- amorphous SiO2 with 4.1 OH per nm², H2 adsorbed on a full inhibitor layer of 1,2,4-triazole (bound by triazole + OH* → C2H2N3* + H2O; 3.4 per nm²), 1.45 nm² cell: r2SCAN+rVV10 (remark: one patch of a glass that a learned potential made; the slab has a lower form) Δμ per cell on adsorption (positive for positive end outward) -0.03 e Å, ΔZPE for adsorption 0.07 eV, harmonic adsorption entropy at 250 °C and 1 bar -80 J/(mol K)